Simulation summary

compound  symmetry  system  theory  remark  surface energy per unit area [J/m2]
V₄AgTe₈ (001)  F-43m  5.4 Å thick film  r2SCAN  -  0.3
Cu₂SiSeTe₂ (010)  Cmc2₁  3.5 Å thick film  MACE-MPA-0 (machine-learned potential)  -  0.2
ScInAlN3  C2/c  (010) surface, 4.7 Å film  HSE06  doubtful: it includes the strain energy of another functional's geometry  2.5
LaPtPdIn (11-20)  P-6m2  11.5 Å thick film  HSE03  doubtful: it includes the strain energy of another functional's geometry  1.1
TiW₃ (010)  Immm  4.4 Å thick film  r2SCAN  -  3.0
TaNb4Mn5  P4/mmm  (101) surface, 8.9 Å film  N12  doubtful: it includes the strain energy of another functional's geometry  3.4
Nb5Mo4Cu  P4/mmm  (101) surface, 9.4 Å film  r2SCAN+SOC  doubtful: it includes the strain energy of another functional's geometry  3.1
CaTi₂Ga₄ (100)  I4/mmm  3.4 Å thick film  r2SCAN  -  1.6
Cs₂GeF₂Cl₄ (100)  I4/mmm  14.0 Å thick film  PBEsol  -  0.1
Ti₈Zn (001)  I4/mmm  5.9 Å thick film  r2SCAN  -  1.9
LaSe2  Immm  (100) surface, 6.4 Å film  PBEsol  -  0.8
Ru₃Pt₂Ni (11-20)  P3m1  6.8 Å thick film  r2SCAN  -  2.7
MgScZr₂ (110)  P4mm  11.1 Å thick film  HSE03  doubtful: it includes the strain energy of another functional's geometry  1.4
half-Heusler ThRhSb (110)  -  4.7 Å thick film  r2SCAN  -  1.1
ordered Zr₀.₅Ti₁.₅CS (11-20)  P3m1  8.1 Å thick film  r2SCAN  -  2.3
Ni₃Sn₂Sb₂ (010)  Cm  8.1 Å thick film  GAM  doubtful: it includes the strain energy of another functional's geometry  0.7